Simulation summary

According to r²SCAN, GaSBr in Pmmn, orthorhombic has a directionally averaged hole effective mass (harmonic mean) of 0.679 m_0.
At the PET-OMat-S (machine-learned potential) level, GeSi2C2Sn in P3m1 shows a volume of 15.8 Å^3/atom.